First-principles data

Formula & Space group & Case & Theory & Remark & Result \\
\hline
Bi$_2$AuCuAg$_4$Te$_8$ & I-4m2 & - & PET-OMat-S (machine-learned potential) & - & minimum optical phonon frequency ω$_{min}$ at the Γ point (imaginary modes negative) 24.89 cm^-1 \\
CsHI$_2$ & I4/mcm & -1.5% uniaxial strain along [100], other dimensions held & PBEsol & - & computed smallest direct gap 3.827 eV \\
Pb$_3$Mg$_2$S$_3$Se$_2$ & Imm2 & -1% biaxial strain in the (001) plane & PBEsol & - & electron effective mass 0.26 mₑ \\
Bi$_2$CuFeAg$_2$O$_8$ & P-4 & - & r2SCAN & without LO-TO splitting & ω$_{max}$(Γ) 587 cm^-1 \\